bixbyite indium oxide (space group Ia-3, no. 206), interstitial N atom, charge +2, spin 1/2, about C1 symmetry, nucleus: In with 5 O at 2.11 to 2.16 Å, 3.28 Å from the atom with the most spin by r2SCAN on HSE06 geometries (remark: the isotropic part lacks core polarization) -> isotropic ¹¹⁵In hyperfine coupling a 58.9 MHz, axial ¹¹⁵In hyperfine coupling b (A∥ = a + 2b) 2.97 MHz